DFT results

FePt2Ag [P4/mmm] was studied in PBEsol, where its elastic constant C12 equals 113.4 GPa, its elastic constant C13 equals 165.3 GPa, its elastic constant C33 equals 263.9 GPa, its elastic constant C44 equals 86.11 GPa, its largest local magnetic moment (spin contribution) equals 2.912 Bohr magnetons and its magnetocrystalline anisotropy energy (MAE, easy axis positive) equals 1.010 meV per atom.